## SiH3(NiPr2) on clean β-Ga2O3(010), molecular adsorption, coverage 0.73 nm⁻²
r2SCAN+rVV10 results
remark: partly dissociated, with a bond stretched by over 18%; the surface is metastable, as it has a lower form; at best metastable, as a reacted form is lower in r2SCAN+rVV10
net Bader charge of the adsorbate: 0.44 e
shift in the local vacuum level above the surface upon adsorption: -0.91 eV

## CH3N(CH)CH on Ir(111)
rev-vdW-DF2 results
net Bader charge of the adsorbate: -0.07 e
adsorbate-induced work function change, one adsorbate per 1.03 nm²: -1.38 eV
maximum harmonic vibrational wavenumber of the adsorbate: 3056 cm-1

## SiCl4 adsorbed on bare Cu(111), coverage 1.14 per nm², intact
r2SCAN+rVV10 results
remark: at best metastable, as a reacted form is lower in r2SCAN+rVV10
net Bader charge of the adsorbate: -0.04 e
ΔΦ: -0.50 eV

## CHNH on the Al/Sc-terminated (111) surface of Al3Sc
rev-vdW-DF2 results
net Bader charge of the adsorbate: -1.52 e
adsorbate-induced work function change, one adsorbate per 1.16 nm²: -0.34 eV
maximum harmonic vibrational wavenumber of the adsorbate: 3345 cm-1

## CHCC* on Si-terminated IrSi(011) (setting with b < a < c)
rev-vdW-DF2 results
net Bader charge of the adsorbate: -1.52 e
adsorbate-induced work function change, one adsorbate per 1.57 nm²: -0.14 eV
maximum harmonic vibrational wavenumber of the adsorbate: 3007 cm-1

## WCl6 adsorbed on Si-terminated tetragonal WSi2(112) precovered with 18.5 W per nm², 1.24 nm² cell
rev-vdW-DF2 results
remark: an adsorbed state may be short-lived; it may split as it lands; the layer is metastable
net Bader charge of the adsorbate: -1.55 e
Δφ on adsorption: 1.03 eV
maximum harmonic vibrational wavenumber of the adsorbate: 351 cm-1

## EtSH adsorbed on amorphous Si2N2O with 1.7 NH2, 3.4 OH and 3.4 NH per nm², molecular adsorption, coverage 0.85 nm⁻²
r2SCAN+rVV10 results
remark: one small patch, and a learned potential made the glass; the surface is metastable, as it has a lower form
net Bader charge of the adsorbate: 0.01 e
shift in the local vacuum level above the surface upon adsorption: -0.06 eV

## cyclo[C(CH2CH3)(SiH)CHCHCHCH] adsorbed on Ni/Si-terminated NiSi(010) (axes b < a < c)
rev-vdW-DF2 results
net Bader charge of the adsorbate: -1.06 e
adsorbate-induced work function change, one adsorbate per 1.16 nm²: -0.72 eV
maximum harmonic vibrational wavenumber of the adsorbate: 3097 cm-1

## Si(OEt)4 adsorbed on bare Mo(110), coverage 0.89 per nm², intact
r2SCAN+rVV10 results
remark: partly dissociated, with a bond stretched by over 18%
net Bader charge of the adsorbate: -1.00 e
ΔΦ: -1.44 eV

## atomic N adsorbed on Al-terminated θ-CuAl2(001)
rev-vdW-DF2 results
net Bader charge of the adsorbate: -2.30 e
adsorbate-induced work function change, one adsorbate per 1.46 nm²: 0.11 eV
maximum harmonic vibrational wavenumber of the adsorbate: 601 cm-1

## imidazole adsorbed on bare monoclinic WO3(001), molecular adsorption, coverage 0.92 nm⁻²
r2SCAN+rVV10 results
net Bader charge of the adsorbate: 0.15 e
shift in the local vacuum level above the surface upon adsorption: -1.61 eV

## Al(C2H5)Cp adsorbed on Al/Rh-terminated RhAl(110)
rev-vdW-DF2 results
net Bader charge of the adsorbate: 0.23 e
adsorbate-induced work function change, one adsorbate per 1.01 nm²: -0.82 eV
maximum harmonic vibrational wavenumber of the adsorbate: 3091 cm-1

## SiSiSi on Ru(0001)
rev-vdW-DF2 results
remark: an adsorbate's atoms are at most weakly bonded to each other; some starts fell apart, so it may be short-lived
net Bader charge of the adsorbate: 1.08 e
adsorbate-induced work function change, one adsorbate per 1.02 nm²: -0.10 eV
maximum harmonic vibrational wavenumber of the adsorbate: 303 cm-1

## TiCl4 on bare alpha-MoO3(010), molecular adsorption, coverage 0.77 nm⁻²
r2SCAN+rVV10 results
net Bader charge of the adsorbate: 0.04 e
shift in the local vacuum level above the surface upon adsorption: -0.02 eV

## InMe3 adsorbed on dried amorphous SiO2, with strained, exposed Si and 1.4 free OH per nm², molecular adsorption, coverage 0.69 nm⁻²
r2SCAN+rVV10 results
remark: one small patch, and a learned potential made the glass; the surface is metastable, as it has a lower form; at best metastable, as a reacted form is lower in r2SCAN+rVV10
net Bader charge of the adsorbate: 0.01 e
shift in the local vacuum level above the surface upon adsorption: 0.09 eV

## CH3CCHC(CH3)O on the Al/Co-terminated (110) surface of CoAl
rev-vdW-DF2 results
net Bader charge of the adsorbate: -1.75 e
adsorbate-induced work function change, one adsorbate per 0.91 nm²: -0.82 eV
maximum harmonic vibrational wavenumber of the adsorbate: 3026 cm-1